the gas-phase dissociative ionization e⁻ + IrOF2 → IrOF + F⁺ + 2 e⁻
functional: ωB97M-V//ωB97X-D3(BJ)
remark: not checked against measurements; unsure, as CCSD(T) disagrees
thermochemical threshold at 0 K: 20.70 eV

gas-phase ion-pair formation e⁻ + AlCl2(NMe3) → AlCl(NMe3)⁺ + Cl⁻ + e⁻
functional: ωB97M-V//ωB97X-D3(BJ)
remark: not checked against measurements
thermochemical threshold at 0 K: 6.99 eV

dissociative electron attachment to gas-phase CH2BrI yielding CH2Br⁻ + I
functional: B2GP-PLYP-D3(BJ)//ωB97X-D3(BJ)
remark: not checked against measurements
thermochemical threshold at 0 K: 1.30 eV

gas-phase dissociative electron attachment e⁻ + SnMeCl → SnCl + CH3⁻
functional: CCSD(T)//ωB97X-D3(BJ)
remark: not checked against measurements
thermochemical threshold at 0 K: 2.32 eV

the gas-phase ion-pair formation e⁻ + Si(iBu)F2 → Si(iBu)F⁺ + F⁻ + e⁻
functional: ωB97M-V//ωB97X-D3(BJ)
remark: not checked against measurements
thermochemical threshold at 0 K: 9.89 eV

dissociative electron attachment to gas-phase GeBr4 yielding GeBr3⁻ + Br
functional: B2GP-PLYP-D3(BJ)//ωB97X-D3(BJ)
remark: not checked against measurements
thermochemical threshold at 0 K: -0.73 eV

the gas-phase dissociative ionization e⁻ + SiOCl → SiO + Cl⁺ + 2 e⁻
functional: CCSD(T)//ωB97X-D3(BJ)
remark: not checked against measurements
thermochemical threshold at 0 K: 14.66 eV

ion-pair production in the gas phase (e + AuBr2 → AuBr⁺ + Br⁻ + e)
functional: B2GP-PLYP-D3(BJ)//ωB97X-D3(BJ)
remark: not checked against measurements
thermochemical threshold at 0 K: 8.77 eV

the gas-phase dissociative ionization e⁻ + Zr(NEt2) → Zr + NEt2⁺ (rearranged) + 2 e⁻
functional: ωB97M-V//ωB97X-D3(BJ)
remark: not checked against measurements; a ground state's spin is unsure; an atom's spin-orbit lowering may be too small
thermochemical threshold at 0 K: 8.46 eV

gas-phase dissociative ionization e⁻ + PEt3 → PEt2 + C2H5⁺ + 2 e⁻
functional: CCSD(T)//ωB97X-D3(BJ)
remark: not checked against measurements
thermochemical threshold at 0 K: 11.12 eV

dissociative electron attachment to gas-phase S2Cl2 yielding SSCl⁻ + Cl, parent molecule: disulfur dichloride
functional: r2SCAN-D4//ωB97X-D3(BJ)
remark: not checked against measurements; a ground state's spin is unsure
thermochemical threshold at 0 K: 0.01 eV

the gas-phase dissociative electron attachment e⁻ + HfF(OH)3 → Hf(OH)3 + F⁻
functional: r2SCAN-D4//ωB97X-D3(BJ)
remark: not checked against measurements
thermochemical threshold at 0 K: 3.60 eV